| crystal | symmetry | system | measured | functional | remark | electron effective mass m* [mₑ] |
|---|---|---|---|---|---|---|
| In3GaO6 | R3 | - | - | PBE+D3(BJ) | - | 0.15 |
| GaAl2InPAs3 | Pm | (001)-plane biaxial strain: +1.5% | - | RPBE | doubtful | 0.09 |
| cubic BaTiO3 | Pm-3m | +1.5% biaxial strain in the (001) plane | BaTiO3 (P4mm): electron mass = 6.5 m_e (n-type) | PBE | - | 0.62 |
| tungsten(IV) sulfide | P63/mmc | uniaxial [11-20] strain of -1.2% | - | GFN1-xTB (tight binding) | doubtful | 0.84 |
| SnSi7C8 | P3m1 | - | - | GFN1-xTB (tight binding) | - | 0.74 |
| ordered W0.5Mo0.5Te2 | P-6m2 | 3 GPa | - | LDA | - | 0.39 |
| scandium orthoniobate | Cmmm | [100], [001] shear strain component = +3.6% | - | SCAN | - | 0.87 |
| ordered MoS1.25Se0.75 | Pm | - | - | PBE+D3(BJ) | doubtful | 0.66 |
| Cd2ZnSeTe2 | Imm2 | +1% biaxial strain in the (100) plane | - | GLLB-SC | - | 0.08 |
| Ti2Sc2O7 | C2/m | (010)-plane biaxial strain: +0.75% | - | r2SCAN | - | 3.23 |
| NbTaSe5 | P1 | - | - | r2SCAN+D3(BJ)-ATM | doubtful: the gap is so narrow that the bands may be inverted | 0.60 |
| Mo4SSe7 | P3m1 | -0.5% biaxial strain in the (0001) plane | - | PBE+D3(BJ) | - | 0.57 |
| ordered MgS0.5Se0.5 | P4/mmm | uniaxial [110] strain of -1.5% | - | PBEsol | - | 0.31 |
| disilver carbonate | P-1 | same cell size and shape as Na2CO3 | - | revPBE+D3 | - | 0.54 |
| ruthenium tetraoxide | C2/c | (100)-plane biaxial strain: -1.5% | - | LDA | - | 2.37 |
| ZrSi4GeN8 | I-4 | +0.8% biaxial strain in the (001) plane | - | PBE | - | 0.46 |